Calculations on a surface Al atom (bonded to 3 N, and to O of the adsorbate; level with the adsorbate-free surface's top heavy atom) beside reacted AlMe2(OiPr) (split into C4H10AlO (on Al and N) and CH3 (on Al)) on clean AlN(10-10) slab (coverage 0.59 per nm²) with PBEsol ΔSCF on r²SCAN+rVV10 geometries (remark: its lab check passed, but had no case like this; its calibration, in a metal, may not carry over; other products may be lower) yield a core-level Al 2p3/2 binding energy (from the vacuum level of the adsorbate-free surface, calibrated to one measured line) of 77.90 eV.
Calculations on a surface Al atom (bonded to 3 O, and to C of the adsorbate; level with the adsorbate-free surface's top heavy atom) beside reacted SiMe3(NMe2) (split into C4H12NSi (on Al and O) and CH3 (on Al)) on pristine surface of amorphous Al2O3 (coverage 0.90 per nm²) with r²SCAN ΔSCF on r²SCAN+rVV10 geometries (remark: its lab check passed, but had no case like this; one small patch, and a learned potential made the glass; its calibration, in a metal, may not carry over; other products may be lower) yield a core-level Al 2p3/2 binding energy (from the vacuum level of the adsorbate-free surface, calibrated to one measured line) of 78.97 eV.